Q: What does DFT-PBEsol give for Al2CuPt (space group P-3m1)?
A: The atomic volume is 16 Å³ per atom.

Q: What does GFN1-xTB (tight binding) give for GeSnSi4N8 (space group P1) (-1.2% uniaxial strain along [100])?
A: The strain energy per atom is 1.157 meV per atom and the uniaxial stress σ (positive in tension) is -2.798 GPa.

Q: What does WC give for ZrGe (space group Pnma)?
A: The D(E) averaged from about 0.2 eV below to about 0.2 eV above E_F is 0.229 states/eV per atom.

Task: estimate the DFT-r2SCAN result for HfTi2TaSi8 (space group Pm) (at 2 GPa).
Answer: cell length a 7.110 Å, b 3.584 Å, c 7.125 Å, calculated density 6.420 g cm⁻³, mean nearest-neighbour distance 2.501 Å and shortest center-to-vertex distance in the Ta coordination polyhedron 2.614 Å

Task: estimate the DFT-PBEsol result for Be3Ti (space group R-3m).
Answer: atomic volume 10 Å³ per atom

Task: estimate the PBE+U result for CaCr2B2O7 (space group R-3c).
Answer: cell length a 4.914 Å and c 51.29 Å

Task: estimate the PET-OMAD-S (machine-learned potential) result for Ta2VNb3C6 (space group C2/m) (+1.5% biaxial strain in the (100) plane).
Answer: strain energy per atom 9.053 meV per atom and average in-plane normal stress (+ tensile, − compressive) 8.857 GPa

Task: estimate the DFT-PBE result for a sheet of GeS.
Answer: computed band-gap energy 1.7 eV